With DFT (LDA), we obtain for a (110) slab of tetragonal GeP (5.0 Å slab) (remark: doubtful) a DOS within ~0.2 eV of EF of 0.489 states/eV per atom.